First-principles data

An O–O defect pair (O<sub>i</sub>–O<sub>i</sub>) in ferroelectric orthorhombic HfO<sub>2</sub> (charge +1, spin 1/2, about C1 symmetry, nucleus: O with 3 Hf at 2.04 to 2.18 Å, 2.44 Å from the atom with the most spin) was studied in r²SCAN on HSE06 geometries (remark: this charge is never the stable one; the electron may be partly the host's own; in a test radical the isotropic part was over 25% off the all-electron value), where its isotropic ¹⁷O hyperfine coupling a equals -9.83 MHz and its axial ¹⁷O hyperfine coupling b (A∥ = a + 2b) equals -11.9 MHz.
Within r²SCAN on HSE06 geometries, a Ni interstitial defect (Ni<sub>i</sub>) in α-Al<sub>2</sub>O<sub>3</sub> [R-3c, #167] (charge +2, spin 1, about S6 symmetry, nucleus: O with 4 Al at 1.90 to 2.08 Å and 1 Ni at 1.97 Å, 1.97 Å from the atom with the most spin, mean of 6 alike) (remark: in a test radical the isotropic part was over 25% off the all-electron value) is found to have an isotropic ¹⁷O hyperfine coupling a of -22.5 MHz and an axial ¹⁷O hyperfine coupling b (A∥ = a + 2b) of -7.46 MHz.